First-principles data

When SRO (space group C2/m) (600 K) is calculated with DFT-r2SCAN, the frequency below which heat is carried (50%) is 82 cm-1 and the frequency below which heat is carried (90%) is 259 cm-1.

When BiO$_6$RuSr$_2$ (space group P2$_1$/c) (300 K) is calculated with DFT-r2SCAN, the frequency below which heat is carried (50%) is 63 cm-1 and the frequency below which heat is carried (90%) is 405 cm-1.

We ran DFT-r2SCAN on Ba2Mn2As2O (space group C2/m) (at 300 K) and found that its frequency below which heat is carried (50%) is 48 cm-1 and its frequency below which heat is carried (90%) is 103 cm-1.

We ran DFT-r2SCAN on D019 Ir$_3$W (300 K) and found that its frequency below which heat is carried (50%) is 127 cm-1 and its frequency below which heat is carried (90%) is 164 cm-1.

When AsErTe (space group Pnma) (300 K) is calculated with DFT-r2SCAN, the frequency below which heat is carried (50%) is 53 cm-1 and the frequency below which heat is carried (90%) is 112 cm-1.

We ran DFT-r2SCAN on Ru(TeO3)2 (space group P21/c) (at 300 K) and found that its frequency below which heat is carried (50%) is 38 cm-1 and its frequency below which heat is carried (90%) is 109 cm-1.

When ordered W$_{0.5}$Mo$_{0.5}$Se$_2$ (space group P$\bar{3}$m1) (600 K) is calculated with r2SCAN+rVV10, the frequency below which heat is carried (50%) is 70 cm-1 and the frequency below which heat is carried (90%) is 120 cm-1.

We ran DFT-r2SCAN on In$_2$O$_5$P (space group P$\bar{1}$) (300 K) and found that its frequency below which heat is carried (50%) is 52 cm-1 and its frequency below which heat is carried (90%) is 169 cm-1.

When AuBa$_2$Se (space group Pmmn) (300 K) is calculated with r2SCAN+rVV10, the frequency below which heat is carried (50%) is 39 cm-1 and the frequency below which heat is carried (90%) is 70 cm-1.

When BN$_2$Na$_3$ (space group P2$_1$/c) (300 K) is calculated with DFT-r2SCAN, the frequency below which heat is carried (50%) is 66 cm-1 and the frequency below which heat is carried (90%) is 191 cm-1.

We ran DFT-r2SCAN on SbO(PO4) (space group C2/c) (at 600 K) and found that its frequency below which heat is carried (50%) is 81 cm-1 and its frequency below which heat is carried (90%) is 309 cm-1.

When alpha-alumina (space group R$\bar{3}$c) (300 K) is calculated with DFT-r2SCAN, the frequency below which heat is carried (50%) is 169 cm-1 and the frequency below which heat is carried (90%) is 424 cm-1.

We ran r2SCAN+U on Ba$_2$MnNbO$_6$ (space group I4/mmm) (600 K) and found that its frequency below which heat is carried (50%) is 83 cm-1 and its frequency below which heat is carried (90%) is 310 cm-1.

We ran r2SCAN+rVV10 on AgGaGeSe$_4$ (space group I$\bar{4}$) (300 K) and found that its frequency below which heat is carried (50%) is 26 cm-1 and its frequency below which heat is carried (90%) is 66 cm-1.

When KCuO2 (space group Cmcm) (at 300 K) is calculated with DFT-r2SCAN, the frequency below which heat is carried (50%) is 118 cm-1 and the frequency below which heat is carried (90%) is 340 cm-1.

We ran DFT-r2SCAN on FO$_2$Sb (space group Cc) (600 K) and found that its frequency below which heat is carried (50%) is 77 cm-1 and its frequency below which heat is carried (90%) is 144 cm-1.

When AgGa$_5$Se$_8$ (space group C2) (300 K) is calculated with DFT-r2SCAN, the frequency below which heat is carried (50%) is 27 cm-1 and the frequency below which heat is carried (90%) is 71 cm-1.

When Na4Al3Si3O12 (space group P-43n) (at 600 K) is calculated with DFT-r2SCAN, the frequency below which heat is carried (50%) is 44 cm-1 and the frequency below which heat is carried (90%) is 252 cm-1.

We ran DFT-r2SCAN on MgZn4S5 (space group P3m1) (at 600 K) and found that its frequency below which heat is carried (50%) is 51 cm-1 and its frequency below which heat is carried (90%) is 116 cm-1.

When BaGa2O4 (space group Cmc21) (at 300 K) is calculated with DFT-r2SCAN, the frequency below which heat is carried (50%) is 43 cm-1 and the frequency below which heat is carried (90%) is 138 cm-1.

We ran r2SCAN+U on garnet-type Al$_2$Co$_3$O$_{12}$Si$_3$ (300 K) and found that its frequency below which heat is carried (50%) is 120 cm-1 and its frequency below which heat is carried (90%) is 510 cm-1.

We ran r2SCAN+U on Fe2TiO5 (space group Cmcm) (at 300 K) and found that its frequency below which heat is carried (50%) is 68 cm-1 and its frequency below which heat is carried (90%) is 232 cm-1.

When GeMnO$_6$Te (space group P$\bar{3}$1c) (300 K) is calculated with r2SCAN+U, the frequency below which heat is carried (50%) is 81 cm-1 and the frequency below which heat is carried (90%) is 209 cm-1.

When GeNa$_2$O$_4$Zn (space group Pc) (300 K) is calculated with DFT-r2SCAN, the frequency below which heat is carried (50%) is 53 cm-1 and the frequency below which heat is carried (90%) is 147 cm-1.

When D03 Ta$_3$W (space group Fm$\bar{3}$m) (300 K) is calculated with DFT-r2SCAN, the frequency below which heat is carried (50%) is 112 cm-1 and the frequency below which heat is carried (90%) is 151 cm-1.

When perovskite FeMn$_2$O$_6$Sb (600 K) is calculated with r2SCAN+U, the frequency below which heat is carried (50%) is 66 cm-1 and the frequency below which heat is carried (90%) is 293 cm-1.

When NdGaO3 (space group Pnma) (at 600 K) is calculated with DFT-r2SCAN, the frequency below which heat is carried (50%) is 64 cm-1 and the frequency below which heat is carried (90%) is 296 cm-1.

When MnO$_6$PtSb (space group C2/c) (600 K) is calculated with r2SCAN+U, the frequency below which heat is carried (50%) is 81 cm-1 and the frequency below which heat is carried (90%) is 219 cm-1.

When As$_2$FeInO$_8$ (space group I$\bar{4}$m2) (300 K) is calculated with r2SCAN+U, the frequency below which heat is carried (50%) is 81 cm-1 and the frequency below which heat is carried (90%) is 236 cm-1.

We ran r2SCAN+rVV10 on Hg₂Ge₂As₃P (space group C2, No. 5) (temperature: 600 K) and found that its frequency below which heat is carried (50%) is 35 cm-1 and its frequency below which heat is carried (90%) is 114 cm-1.

When Ge$_2$Mg$_6$Si (space group Immm) (600 K) is calculated with DFT-r2SCAN, the frequency below which heat is carried (50%) is 81 cm-1 and the frequency below which heat is carried (90%) is 214 cm-1.

We ran DFT-r2SCAN on BaCaPb (space group Pnma) (300 K) and found that its frequency below which heat is carried (50%) is 36 cm-1 and its frequency below which heat is carried (90%) is 56 cm-1.